At the PET-OMat-S (machine-learned potential) level, Ga3AlAs3Sb (Pm) shows a modulus of rigidity (Hill average) of 35.25 GPa, an E_VRH of 87.20 GPa, a ν_VRH of 0.237, an estimated Vickers hardness (empirical correlation) of 5.323 GPa, an isotropic aggregate V_P of 4.625 km/s and a polycrystalline transverse sound velocity of 2.716 km/s.